| formula | space group | system | method | remark | result |
|---|---|---|---|---|---|
| non-crystalline In–Ga–Zn oxide with [In]:[Ga]:[Zn] = 3:2:1 | - | O atom (neighbours In at 2.09 Å (which has 5 O), In at 2.17 Å (6 O), In at 2.28 Å (6 O), In at 2.42 Å (6 O)), defect-free, melt-quenched sample 1 | r2SCAN ΔSCF | not checked against measurements; a learned potential made the glass | E_B(O 1s) − ⟨E_B(O 1s, defect-free film)⟩ -0.56 eV |
| cerium-doped Hf0.5Zr0.5O2 in the polar Pca2_1 phase, Ce on 12.5% of cation sites | - | (111) film, ε_xx = ε_yy = 0%, single SQS cell (Hf14Zr14Ce4O64) | r²SCAN | not checked against measurements | mean strain-clamped static permittivity, electronic plus ionic 26.4; κ along the surface normal of the film (static, fixed strain) 26.5; mean optical dielectric constant 5.15; clamped static relative permittivity along a (long axis) 22.6; static dielectric constant along b at fixed strain 28.1; ε_c at fixed strain (static, polar axis) 28.5 |
| a-Si3N4 with 4.3 NH2/nm² and 4.3 NH/nm² | - | reaction N-H* + Ru(tmm)(CO)3 → N-Ru(CO)3(tmm·H)* (Ru(tmm)(CO)3 = tricarbonyl(trimethylenemethane)ruthenium) at a full inhibitor layer of butylamine (bound by BuNH2 → C4H11N*; 1.7 per nm²), less one molecule per cell,, simulation cell cross-section 1.16 nm² | optB88-vdW//r2SCAN+rVV10 | not checked against measurements; its edge-sharing tetrahedra may be unusually reactive; one patch of a glass that a learned potential made; the slab has a lower form | ΔE_r for forming the adsorbed products from the non-interacting reactants -0.30 eV |
| CaNiIn4 | No. 63 | relaxed using the r2SCAN functional, a the shortest axis and b the longest | r2SCAN + spin-orbit coupling + Boltzmann transport with a constant mean free path | not checked against measurements | transverse orbital magnetoresistance Δρ/ρ at Bλ = 100 T nm (averaged over three axes) 3.7 %; transverse orbital magnetoresistance Δρ/ρ at Bλ = 1000 T nm (averaged over three axes) 76 %; longitudinal Lorentz-force magnetoresistance Δρ/ρ_0 (three-axis mean, B × mean free path = 100 T nm) 1.0 %; longitudinal Lorentz-force magnetoresistance Δρ/ρ_0 (three-axis mean, B × mean free path = 1000 T nm) 15 % |
| bare Mo(110) | - | reaction MoCp2H2 → MoH(C5H5)2* + H* (MoCp2H2 = bis(cyclopentadienyl)dihydridomolybdenum) at a full inhibitor layer of bis(dimethylamino)dimethylsilane (bound by SiMe2(NMe2)2 → SiC6H17N2* + ½ H2; 2.0 per nm²), less one molecule per cell,, 1.54 nm² cell, gas at 10 Pa | transition-state theory on optB88-vdW//r2SCAN+rVV10 | not checked against measurements; with estimated vibrations | log10(r_net / s⁻¹) per site at 150 °C, competing reactions neglected 4.2; log10(r_net / s⁻¹) per site at 250 °C, competing reactions neglected 4.2; log10(r_net / s⁻¹) per site at 350 °C, competing reactions neglected 4.1 |
| non-crystalline In–Ga–Zn oxide with [In]:[Ga]:[Zn] = 5:1:3 | - | H atom (of a hydroxyl; nearest O at 1.007 and 1.57 Å; its O has Zn at 1.91 Å (which has 4 O), Zn at 1.97 Å (4 O), Zn at 2.12 Å (5 O)) at interstitial H (charge -1; as a hydroxyl; nearest metals Zn at 2.5 Å, Zn at 2.6 Å, Zn at 2.6 Å, In at 2.9 Å and In at 2.9 Å) | r²SCAN | such values missed their lab check, which had only other elements; a learned potential made the glass; metals trap two of the electrons, and in HSE06 such forms are almost never as stable as charge +1; includes a lasting rearrangement of the glass | ²H quadrupole coupling C_Q (eQV_zz/h) 0.174 MHz; η_Q 0.02 |
| bare Ta(110) | - | ordered monolayer of the thiol C10H5F17S (R-SH → RS* + ½ H2, R = 1H,1H,2H,2H-perfluorodecyl), 2.61 molecules per nm², 1 per cell | rev-vdW-DF2 | this kind of calculation missed its lab check | coating thickness t (highest atom of the surface before coating to highest atom of the monolayer, H ignored) 11.1 Å |
| In4AsP3 | P-43m | interstitial Cl, an ordered alloy | G0W0 from r2SCAN + r2SCAN+rVV10 relaxation energies | a lower state may be missing; not converged with the cell's size; not checked against measurements | ε(-1/+1) − E_v 0.91 eV |